Q: What does r²SCAN molecular dynamics give for one impact of a neutral 15 eV Ar atom on (2×1)-reconstructed silicon (100) surface with one fluorine atom bonded to each dimer atom (0° incidence, aimed 0.1 Å from the midpoint of the widest opening between the uppermost atoms, line of flight 1.89 Å from a Si atom lying 1.2 Å beneath the top and 0.15 Å from another Si atom lying 2.5 Å beneath the top, T_slab = 0 K, depths below the topmost host atom (negative above)) (remark: one trajectory, not a mean)?
A: The projectile depth in the 1.3 fs snapshot is -3.41 angstrom, the projectile depth in the 8.9 fs snapshot is -2.76 angstrom, the projectile depth in the 16.6 fs snapshot is -2.11 angstrom, the projectile depth in the 24.2 fs snapshot is -1.46 angstrom, the projectile depth in the 31.9 fs snapshot is -0.81 angstrom and the projectile depth in the 39.9 fs snapshot is -0.16 angstrom.